Q: What does ωB97M-V/C-PCM//B3LYP-D4 with no outer waters and a literature proton hydration energy give for the aqueous half-reaction [MnCl4(H2O)2]⁻ + e⁻ ⇌ [MnCl4]²⁻ + 2 H2O (remark: the same calculation in ωB97M-V/SMD missed its lab check)?
A: The E⁰ vs. standard hydrogen electrode is 1.66 V.

Q: What does r2SCAN+rVV10//rev-vdW-DF2 give for the dissociation step *CH3OH → *CH3 + *OH on F/Ir(111) with 13.6 F atoms per nm² already on the surface (1.03 nm² cell) (remark: the same calculation in rev-vdW-DF2 missed its lab check on clean surfaces' barriers; only an estimate, as no saddle converged)?
A: The transition-state energy relative to the adsorbed reactant is 1.33 eV, the reverse activation barrier from the separately adsorbed products is 0.79 eV and the TS energy shift, covered minus clean surface, gas-referenced is -2.40 eV.

Q: What does r2SCAN give for Fd-3m Si_(1−x)Sb_x with x = 0.463% (2.3×10²⁰ substitutional Sb atoms per cm³) (periodic array of neutral dopants, at the undoped r2SCAN lattice, no spin-orbit coupling) (remark: not checked against measurements)?
A: The folding-corrected band slope dE/dk at the Fermi surface relative to the undoped band's is 0.98, the band-unfolding weight on the Fermi surface is 98 %, the projection of the band onto Sb atoms at the Fermi surface is 3.1 % and the replaced-atom character of the undoped band at the Fermi surface is 0.5 %.

Task: estimate the PBE0-D3(BJ)//ωB97X-D3(BJ) result for dissociative electron attachment to gas-phase CF2ClBr yielding CF2Cl⁻ + Br (remark: not checked against measurements).
Answer: thermodynamic threshold (T = 0 K) 0.88 eV